Calculated properties

Crystal & Symmetry & Case & Theory & Remark & Result \\
\hline
BrCa₄IN₂ & R3̄m, No. 166 & (112̄0) face, slab thickness = 3.7 Å & DFT (PBEsol) & - & E_vac − E_CBM 1.88 eV \\
Y5ScAl4 & P4/mmm & (110) surface, 5.0 Å film & BEEF-vdW & doubtful: it includes the strain energy of another functional's geometry & surface formation energy 1.15 J m⁻² \\